compound  case  theory  remark  Morse estimate of the anharmonic vibrational wave number [cm⁻¹]
α-cristobalite SiO2(101) with 4.9 single silanols per nm²  band of the O-H stretch of weakly hydrogen-bonded OH bonded to Si (one mode per cell) at the reacting site before the step O-SiMe3* + MgCp2 → O-Mg(C5H5)* + Si(C5H5)Me3 (earlier: SiMe3(NMe2) binds at O-H and loses NMe2 as HNMe2), 1.6 nm² cell  r²SCAN+rVV10  such values missed their lab check in r2SCAN+rVV10; rough for a hydrogen-bonded group  3565